DFT results

Calculations on MgCrN$_2$ (Pna2$_1$, no. 33) with r2SCAN+rVV10 yield a mass density of 3.74 g/cm³, an E$_{coh}$ of 4.64 eV per atom and an electronic DOS g(E$_F$) of 0.11 per eV per atom.
Calculations on NaUS$_2$ (R$\bar{3}$m, no. 166) with DFT (PBE) yield a mass density of 5.91 g/cm³, an E$_{compound}$ − E$_{competing}$ phases of 25 meV per atom, an E$_{coh}$ of 4.74 eV per atom and an electronic DOS g(E$_F$) of 0.85 per eV per atom.
With r2SCAN+U+rVV10, we obtain for MnMoBr$_6$ (P312, no. 149) a mass density of 4.70 g/cm³, an E$_{compound}$ − E$_{competing}$ phases of 34 meV per atom and an electronic DOS g(E$_F$) of 0.50 per eV per atom.
Calculations on KPaO$_3$ (Pm$\bar{3}$m, no. 221) with DFT (r2SCAN) yield a mass density of 6.39 g/cm³, an E$_{compound}$ − E$_{competing}$ phases of -63 meV per atom and an E$_{coh}$ of 6.52 eV per atom.
With r2SCAN+rVV10, we obtain for silicon diarsenide (I$\bar{4}$, no. 82) a mass density of 4.47 g/cm³, an E$_{coh}$ of 3.62 eV per atom and an electronic DOS g(E$_F$) of 0.223 per eV per atom. When SiAs2 (Pbam) is measured, the density is 4.3 g/cm³.
Calculations on KMgZr$_2$F$_{11}$ (Cm, no. 8) with DFT (r2SCAN) yield a mass density of 3.51 g/cm³, an E$_{compound}$ − E$_{competing}$ phases of 30 meV per atom and an E$_{coh}$ of 5.45 eV per atom.
Calculations on CeFe3Rh12 (R-3m) with DFT (r2SCAN) yield a mass density of 11.26 g/cm³, an E$_{compound}$ − E$_{competing}$ phases of 56 meV per atom, an E$_{coh}$ of 5.40 eV per atom and an electronic DOS g(E$_F$) of 0.84 per eV per atom.
With DFT (r2SCAN), we obtain for Bi7O12 (R-3) a mass density of 9.23 g/cm³, an E$_{compound}$ − E$_{competing}$ phases of 51 meV per atom, an E$_{coh}$ of 3.79 eV per atom and an electronic DOS g(E$_F$) of 0.51 per eV per atom.
With DFT (r2SCAN), we obtain for A-site-ordered perovskite CaCu$_3$Cr$_4$O$_{12}$ a mass density of 5.57 g/cm³, an E$_{compound}$ − E$_{competing}$ phases of 25 meV per atom, an E$_{coh}$ of 4.99 eV per atom and an electronic DOS g(E$_F$) of 0.58 per eV per atom.
Calculations on rhombohedral Mn2ScRuO6 (#146) with r2SCAN+U yield a mass density of 5.25 g/cm³.
Calculations on TiVC$_2$ (Fd$\bar{3}$m, no. 227) with DFT (r2SCAN) yield a mass density of 5.39 g/cm³, an E$_{compound}$ − E$_{competing}$ phases of 24 meV per atom, an E$_{coh}$ of 6.91 eV per atom and an electronic DOS g(E$_F$) of 0.37 per eV per atom.
With DFT (PBE), we obtain for Y$_2$Hf$_4$O$_{11}$ (C2, no. 5) a mass density of 8.44 g/cm³, an E$_{compound}$ − E$_{competing}$ phases of 43 meV per atom and an E$_{coh}$ of 7.50 eV per atom.
Calculations on Y2SnICl (P2/m) with DFT (r2SCAN) yield a mass density of 4.55 g/cm³, an E$_{compound}$ − E$_{competing}$ phases of 36 meV per atom and an E$_{coh}$ of 4.35 eV per atom.
Calculations on Na$_2$Cu$_2$ZnSe$_3$ (P6$_3$mc, no. 186) with DFT (r2SCAN) yield a mass density of 4.84 g/cm³, an E$_{compound}$ − E$_{competing}$ phases of 37 meV per atom and an E$_{coh}$ of 3.13 eV per atom.
With r2SCAN+rVV10, we obtain for CsCdAs (P$\bar{6}$m2, no. 187) a mass density of 5.18 g/cm³ and an E$_{coh}$ of 2.25 eV per atom.
Calculations on CsC$_8$P (C2/m, no. 12) with DFT (r2SCAN) yield a mass density of 2.39 g/cm³, an E$_{compound}$ − E$_{competing}$ phases of 79 meV per atom and an E$_{coh}$ of 6.55 eV per atom.